DFT results

Compound	Space group	System	Method	Remark	E<sub>form</sub> [eV]
Sr4Zn2AlSi5	P-6m2	neutral Sr interstitial, 36-atom cell, from the pure elements	PET-MAD-S 1.6 (machine-learned potential)	-	2.39
ordered Mg<sub>0.125</sub>Zn<sub>0.875</sub>S<sub>0.875</sub>Te<sub>0.125</sub>	P1	neutral Mg antisite on the Zn site (Mg<sub>Zn</sub>) (site 2 of 7), relative to the pure elements, supercell of 32 atoms	r²SCAN+SOC	doubtful: it includes the strain energy of another functional's geometry	-1.22
beta-tellurium(I) iodide	-	neutral Te vacancy (V<sub>Te</sub>) (5-fold site), 24-atom simulation cell, I-rich chemical potentials	rVV10	-	0.42
LiH<sub>3</sub>Se<sub>2</sub>O<sub>6</sub>	Pc	neutral O vacancy (V<sub>O</sub>) (site 4 of 6), relative to the pure elements, supercell of 48 atoms	r²SCAN+D4	-	2.94
CuMnSeTe	Cm	neutral Cu antisite on the Mn site (Cu<sub>Mn</sub>), relative to the pure elements, supercell of 32 atoms	DFT (PBEsol)	-	0.25
Cd<sub>5</sub>ZnSTe<sub>5</sub>	Pmm2	neutral S self-interstitial (S<sub>i</sub>), relative to the pure elements, supercell of 24 atoms	hybrid DFT (HSE06)	-	1.04
SnSi<sub>11</sub>	C222	neutral Si vacancy (V<sub>Si</sub>) (site 4 of 5), 24-atom simulation cell, Sn-rich chemical potentials	PET-MAD-S 1.6 (machine-learned potential)	-	3.65
LaIrZn	Pnma	neutral La vacancy (V<sub>La</sub>), relative to the pure elements, supercell of 24 atoms	DFT (r2SCAN)	-	3.91
ordered Cd<sub>0.75</sub>Zn<sub>0.25</sub>Se	P-43m	neutral Se vacancy (V<sub>Se</sub>), relative to the pure elements, supercell of 32 atoms	DFT-LDA	-	2.70
YRuAl11	P-1	neutral N interstitial, 26-atom cell, from the pure elements	DFT (PBEsol)	-	-1.96
ordered In<sub>0.25</sub>Ga<sub>0.75</sub>Se	Pmm2	neutral In vacancy (V<sub>In</sub>), relative to the pure elements, supercell of 32 atoms	rVV10	-	1.93
Zr<sub>6</sub>CoCl<sub>15</sub>	Im-3m	neutral Cl vacancy (V<sub>Cl</sub>) (site 1 of 2), relative to the pure elements, supercell of 44 atoms	MACE-MPA-0+D3(BJ) (machine-learned potential)	-	3.33